DFT results

Compound  Symmetry  Case  Method  Remark  Result
MoW2NbS8  Pmm2, #25  neutral V_W (site 2 of 2), calculated in a cell of 24 atoms  r2SCAN+D3(BJ)  -  average DOS within approximately ±0.4 eV of the Fermi level 0.550 states/eV per atom
Ga3ZnAg8Li4  Pm-3m, #221  -  PBE  doubtful: the k-mesh, or the interpolation on it, may be too coarse  average DOS within approximately ±0.4 eV of the Fermi level 0.227 states/eV per atom
Ga2NP  P3m1  C substituting for N, 25% C  PBEsol  -  average DOS within approximately ±0.4 eV of the Fermi level 0.113 states/eV per atom
zirconium trichloride (ZrCl3)  P63/mcm, #193  Ti_Zr, site fraction 1/6  LDA  -  average DOS within approximately ±0.4 eV of the Fermi level 0.314 states/eV per atom; spin polarisation in the vicinity of the Fermi level 25.69 %; total spin magnetic moment of the cell 0.676 μB; maximum site-projected spin moment 0.521 μB